Calculated properties

Q: What does HSE12s give for a (101̄0) slab of In2 Rh1 (~13 Å thick, outermost In replaced by Mg)?
A: The calculated band gap is 0.00 eV.

Task: estimate the DD-r2SCANH result for Bi1 La1 O9 Sc3 Y1 (space group #8).
Answer: calculated band gap 4.88 eV

Q: What does DFT (PBEsol) give for a (110) slab of Al1 Dy1 (~10 Å thick, outermost Dy replaced by Lu)?
A: The calculated band gap is 0.00 eV.

Q: What does HSE06 hybrid DFT give for ScPtAl (space group Pnma)?
A: The calculated band gap is 0.00 eV.

Task: estimate the r2SCAN meta-GGA result for a (10-10) film of MgCd2S3 (about 10 Å thick ({211} on the underlying cubic axes), with Hg for the outermost Cd).
Answer: calculated band gap 0.69 eV

Task: estimate the MS-PBEl result for the (001) surface of aragonite CaCO3 (space group Pnma) (7.9 Å film).
Answer: calculated band gap 4.36 eV

Q: What does DFT (PBEsol) give for the (100) surface of Pd3Se2 (space group Cmcm) (5.4 Å film)?
A: The calculated band gap is 0.00 eV.

Task: estimate the N12-SX result for the (100) surface of SrTe2 (space group I4/mcm) (10.4 Å film).
Answer: calculated band gap 1.75 eV